Computed values

## silanol-terminated SiO$_2$(101) in the α-cristobalite structure, α$_{OH}$ = 4.9 OH/nm² (single silanols only), reaction O-InMe2* + H2O + H2O → O-InMe(OH)* + CH4 + H2O (co-reactant's ligand exchange; following O-H* + InMe3 → O-InMe2* + CH4; the grafted In is bonded to one O and one OH of the surface), cell cross-section 1.63 nm² parallel to the surface
HSE06-D3(BJ)//r²SCAN+rVV10 results
remark: not checked against measurements
joint adsorption energy of the two molecules in the pre-reaction state, bound if negative: -1.30 eV
ΔE$_{rxn}$ from the separated reactants to the separated products: -0.71 eV
energy change from the separated reactants to the separated products, at the energetically preferred site found: -0.87 eV
energy of reaction from isolated reactants to adsorbed products, before any product desorbs: -1.91 eV
energy change on desorption of both gaseous reaction products: 1.20 eV

## one-OH-one-H-per-dimer Si(100)-(2×1) with all OH on the same side of the row, etch step (*Si)2(*SiH)Si(OH) + HF(g) + H2O(g) → (*Si)2SiF(OH) + *SiH2 + H2O(g) (HF breaking the Si-Si dimer bond, with H2O as the proton's relay), simulation cell with a 1.18 nm² cross-section parallel to the surface
rev-vdW-DF2//r²SCAN+rVV10 results
remark: not checked against measurements
ΔE$_{co}$-ads of the two molecules prior to reaction (negative means binding): -1.14 eV
ΔE$_{rxn}$ (separated reactants → separated products): -1.35 eV

## Ge(110) surface with each topmost Ge atom bonded to one H atom, etch step (*Ge)(*GeH)2GeH + H2O(g) + NH3(g) → (*Ge)(*GeH)2Ge(OH) + H2(g) + NH3(g) (H2O replacing H, with NH3 as the proton's relay), computational cell spanning 1.36 nm² in the surface plane
r²SCAN+rVV10 results
remark: not checked against measurements
pre-reaction coadsorption energy of the two molecules (negative values indicate binding): -0.60 eV
ΔE (separated reactants → separated products): -0.05 eV
ΔE$_{rxn}$ from isolated reactants to adsorbed products (before desorption): -0.35 eV
energy change on desorption of both gaseous product molecules: 0.30 eV

## (0001) surface of β-Si$_3$N$_4$ terminated by NH$_2$ (6.0 nm⁻²) and NH (6.0 nm⁻²), etch step (*N)SnF3 + HF(g) + H2O(g) → *NH + H2O(g) + SnF4(g) (HF breaking the last Sn-N back bond, with H2O as the proton's relay; once the site has reacted with 2 HF; Sn in place of the reacting Si atom; the site also has a dative bond to *NH; the site also has a dative bond to *NH2), computational cell spanning 1.50 nm² in the surface plane
HSE06-D3(BJ)//r²SCAN+rVV10 with a ωB97M-V cluster correction results
remark: not checked against measurements
pre-reaction coadsorption energy of the two molecules (negative values indicate binding): -1.15 eV
ΔE (separated reactants → separated products): 1.46 eV
ΔE$_{rxn}$ from isolated reactants to adsorbed products (before desorption): -1.54 eV
energy change on desorption of both gaseous product molecules: 3.00 eV